Q: What does RPBE + a wind-force scattering model give for the jump of one host Mo atom into a neighboring Mo vacancy in Mo<sub>3</sub>Al<sub>8</sub> (C2/m) (3.63 Å hop between equivalent Mo 2a sites, jump vector (0, -1, 0) in fractional coordinates, β = 101°) (remark: the same calculation in r2SCAN missed its lab check; may be far off, as the crystal has few carriers; rough, as the atom's moment jumps along the path; rough, as its electronic state may switch along the path; not relaxed in its magnetic state; another atom leaves its site on the way; its sign is often wrong in transition metals)?
A: The electron-wind coefficient K, the wind's effective charge times the resistivity (negative if pushed along the electron flow) (current along the jump) is 3068 μΩ cm.